Calculated properties

compound, symmetry, functional, result
Al₂GaPtCa, No. 107, DFT (LDA), average DOS within approximately ±0.2 eV of the Fermi level 0.406 states/eV per atom
MnRu₃La₂, No. 166, DFT (r2SCAN), average DOS within approximately ±0.2 eV of the Fermi level 0.799 states/eV per atom; DOS spin polarization near E_F -19.97 %; maximum local spin moment 3.843 μB
Pd₃Mo, No. 25, HISS, average DOS within approximately ±0.2 eV of the Fermi level 0.856 states/eV per atom; average electron speed at the Fermi level 3.698 10⁵ m/s
SnCu₂Ag, No. 99, SCAN, average DOS within approximately ±0.2 eV of the Fermi level 0.260 states/eV per atom; average electron speed at the Fermi level 9.555 10⁵ m/s